DFT results

1. TiTcNiAl (F$\bar{4}$3m): r2SCAN meta-GGA crystallographic density D$_{x}$ 7.156 g/cm³, average nearest-neighbor distance 2.593 angstrom, cell length a 5.989 angstrom, mean separation ⟨d⟩ between nickel and its 8 closest neighbors 2.593 angstrom
2. Zr$_{2}$InN (R$\bar{3}$m): r2SCAN meta-GGA crystallographic density D$_{x}$ 7.388 g/cm³, average nearest-neighbor distance 2.488 angstrom, cell length a 3.283 angstrom, mean separation ⟨d⟩ between zirconium and its 3 closest neighbors 2.275 angstrom [expt.: Zr2InN (P63/mmc): density = 7.53 g/cm³ (theoretical density from lattice parameters)]
3. Y$_{6}$AsPTe$_{4}$ (P2$_{1}$/m), superlattice with 2/2 periodicity: r2SCAN meta-GGA crystallographic density D$_{x}$ 5.800 g/cm³, average nearest-neighbor distance 2.940 angstrom, cell length a 10.67 angstrom, unit-cell parameter b 4.218 angstrom, c lattice constant 14.63 angstrom, conventional-cell β 90.03 degrees
4. RhAl2Cu2 (P4/n), 2 + 2 superlattice: r2SCAN meta-GGA crystallographic density D$_{x}$ 7.172 g/cm³, average nearest-neighbor distance 2.474 angstrom, cell length a 6.054 angstrom, c lattice constant 7.175 angstrom, mean separation ⟨d⟩ between copper and its 12 closest neighbors 2.639 angstrom, mean separation ⟨d⟩ between aluminum and its 12 closest neighbors 2.687 angstrom
5. RhPtAg (P2/m), 1 + 1 superlattice: r2SCAN meta-GGA crystallographic density D$_{x}$ 14.69 g/cm³, average nearest-neighbor distance 2.716 angstrom, cell length a 4.775 angstrom, unit-cell parameter b 2.753 angstrom, c lattice constant 6.978 angstrom, conventional-cell β 90.28 degrees
6. Sr$_{2}$Ag$_{2}$Bi$_{2}$Se$_{3}$S$_{3}$ (P$\bar{1}$), superlattice with 2/2 periodicity: HSE06 hybrid DFT crystallographic density D$_{x}$ 6.041 g/cm³, average nearest-neighbor distance 2.754 angstrom, cell length a 8.308 angstrom, unit-cell parameter b 8.514 angstrom, c lattice constant 9.115 angstrom, mean separation ⟨d⟩ between selenium and its 5 closest neighbors 2.971 angstrom
7. Nb2NiPt (P2/m), 2 + 2 superlattice: r2SCAN meta-GGA crystallographic density D$_{x}$ 11.99 g/cm³, average nearest-neighbor distance 2.666 angstrom, cell length a 4.926 angstrom, unit-cell parameter b 2.760 angstrom, c lattice constant 8.960 angstrom, conventional-cell β 90.41 degrees
8. Y$_{4}$N (C2/c): r2SCAN meta-GGA crystallographic density D$_{x}$ 4.292 g/cm³, average nearest-neighbor distance 2.221 angstrom, cell length a 10.06 angstrom, unit-cell parameter b 5.900 angstrom, c lattice constant 10.18 angstrom, conventional-cell β 108.8 degrees
9. FeCoPt$_{2}$ (Pmm2): DFT (PBEsol) crystallographic density D$_{x}$ 15.93 g/cm³, average nearest-neighbor distance 2.594 angstrom, cell length a 3.757 angstrom, unit-cell parameter b 3.768 angstrom, c lattice constant 7.438 angstrom, mean separation ⟨d⟩ between platinum and its 12 closest neighbors 2.667 angstrom
10. CsKBa$_{2}$Sb$_{2}$ (P$\bar{6}$m2), superlattice with 2/2 periodicity: HSE06 hybrid DFT crystallographic density D$_{x}$ 4.677 g/cm³, average nearest-neighbor distance 3.597 angstrom, cell length a 6.118 angstrom, c lattice constant 15.12 angstrom, mean separation ⟨d⟩ between potassium and its 14 closest neighbors 3.946 angstrom, mean separation ⟨d⟩ between cesium and its 14 closest neighbors 4.002 angstrom
11. ScZr$_{3}$P$_{2}$ (I4mm): r2SCAN meta-GGA crystallographic density D$_{x}$ 5.682 g/cm³, average nearest-neighbor distance 2.711 angstrom, cell length a 3.871 angstrom, c lattice constant 14.84 angstrom, mean separation ⟨d⟩ between zirconium and its 5 closest neighbors 2.764 angstrom
12. In$_{2}$AsP (P4/mmm), superlattice with 1/1 periodicity: r2SCAN meta-GGA crystallographic density D$_{x}$ 6.356 g/cm³, average nearest-neighbor distance 2.792 angstrom, cell length a 3.949 angstrom, c lattice constant 5.621 angstrom, mean separation ⟨d⟩ between phosphorus and its 6 closest neighbors 2.798 angstrom, mean separation ⟨d⟩ between arsenic and its 6 closest neighbors 2.798 angstrom
13. RhSnPb (Pba2), superlattice with 2/2 periodicity: r2SCAN meta-GGA crystallographic density D$_{x}$ 10.84 g/cm³, average nearest-neighbor distance 2.784 angstrom, cell length a 6.453 angstrom, unit-cell parameter b 6.461 angstrom, c lattice constant 12.60 angstrom, mean separation ⟨d⟩ between tin and its 4 closest neighbors 2.783 angstrom
14. YLuBi2O8 (P-1), 2 + 2 superlattice: HSE06 hybrid DFT crystallographic density D$_{x}$ 8.696 g/cm³, cell length a 6.603 angstrom, unit-cell parameter b 6.602 angstrom, c lattice constant 7.762 angstrom
15. AuAlZn (P4/mmm), superlattice with 2/2 periodicity: r2SCAN meta-GGA crystallographic density D$_{x}$ 8.842 g/cm³, average nearest-neighbor distance 2.585 angstrom, cell length a 4.282 angstrom, c lattice constant 11.85 angstrom, mean separation ⟨d⟩ between aluminum and its 4 closest neighbors 2.589 angstrom, mean separation ⟨d⟩ between zinc and its 4 closest neighbors 2.619 angstrom
16. Fe$_{2}$Co$_{2}$Ni$_{3}$Pd$_{3}$ (Pm), superlattice with 1/1 periodicity: DFT (PBEsol) crystallographic density D$_{x}$ 10.06 g/cm³, average nearest-neighbor distance 2.481 angstrom, cell length a 4.379 angstrom, unit-cell parameter b 2.605 angstrom, c lattice constant 10.54 angstrom, conventional-cell β 95.28 degrees
17. Mg2Zn2SSe3 (Cm): HSE06 hybrid DFT crystallographic density D$_{x}$ 3.913 g/cm³, average nearest-neighbor distance 2.437 angstrom, cell length a 15.01 angstrom, unit-cell parameter b 4.072 angstrom, c lattice constant 7.050 angstrom, conventional-cell β 118.0 degrees
18. Co$_{2}$HfSiGe (I4mm), superlattice with 1/1 periodicity: r2SCAN meta-GGA crystallographic density D$_{x}$ 9.713 g/cm³, average nearest-neighbor distance 2.356 angstrom, cell length a 3.732 angstrom, c lattice constant 9.750 angstrom, mean separation ⟨d⟩ between silicon and its 5 closest neighbors 2.234 angstrom, mean separation ⟨d⟩ between germanium and its 5 closest neighbors 2.312 angstrom
19. CdZn5Se6 (R3): r2SCAN meta-GGA crystallographic density D$_{x}$ 5.334 g/cm³, average nearest-neighbor distance 2.468 angstrom, cell length a 7.024 angstrom, c lattice constant 19.96 angstrom, mean separation ⟨d⟩ between selenium and its 4 closest neighbors 2.489 angstrom
20. Ge$_{2}$SnPbC$_{2}$ (Imm2), superlattice with 1/1 periodicity: DFT (PBEsol) (remark: doubtful: the cells may differ in a second way, such as a distortion that only some of them made, so their differences needn't come from the stated change) crystallographic density D$_{x}$ 6.834 g/cm³, average nearest-neighbor distance 2.084 angstrom, cell length a 3.294 angstrom, unit-cell parameter b 3.471 angstrom, c lattice constant 21.05 angstrom, mean separation ⟨d⟩ between tin and its 2 closest neighbors 2.124 angstrom
21. Sr$_{3}$Ca$_{3}$Sn$_{2}$O (P$\bar{3}$m1), superlattice with 2/2 periodicity: DFT (PBEsol) crystallographic density D$_{x}$ 4.165 g/cm³, average nearest-neighbor distance 2.689 angstrom, cell length a 7.086 angstrom, c lattice constant 11.67 angstrom, mean Ca NN distance 2.407 angstrom, mean Sr NN distance 2.522 angstrom
22. Nb$_{2}$Co$_{2}$SiGe (Pmc2$_{1}$), superlattice with 4/4 periodicity: r2SCAN meta-GGA crystallographic density D$_{x}$ 8.262 g/cm³, average nearest-neighbor distance 2.414 angstrom, cell length a 3.677 angstrom, unit-cell parameter b 14.12 angstrom, c lattice constant 6.264 angstrom, mean separation ⟨d⟩ between germanium and its 9 closest neighbors 2.524 angstrom
23. Mg$_{2}$Zn$_{2}$S$_{2}$SeTe (Pmm2), superlattice with 1/1 periodicity: HSE06 hybrid DFT crystallographic density D$_{x}$ 3.830 g/cm³, average nearest-neighbor distance 2.457 angstrom, cell length a 4.076 angstrom, unit-cell parameter b 4.135 angstrom, c lattice constant 11.58 angstrom, mean separation ⟨d⟩ between zinc and its 4 closest neighbors 2.477 angstrom
24. MgZnPb$_{2}$Bi$_{4}$ (P4/mmm), superlattice with 2/2 periodicity: DFT (PBEsol) crystallographic density D$_{x}$ 10.11 g/cm³, average nearest-neighbor distance 3.233 angstrom, cell length a 3.926 angstrom, c lattice constant 28.57 angstrom, mean separation ⟨d⟩ between magnesium and its 10 closest neighbors 3.306 angstrom, mean separation ⟨d⟩ between zinc and its 10 closest neighbors 3.247 angstrom